Calculated properties

monoclinic hafnium dioxide (space group P21/c), Ba(Hf)–W(Hf) center, charge -2, spin 1, about C1 symmetry, nucleus: Hf with 7 O at 2.06 to 2.27 Å, 3.41 Å from the atom with the most spin; DD-PBE0 on HSE06 geometries (remark: hardly checked against measurements for such a metal; the isotropic part lacks core polarization); Hf-177 isotropic HFCC 5.40 MHz; ¹⁷⁷Hf anisotropic hyperfine parameter b (A∥ = a + 2b) -0.19 MHz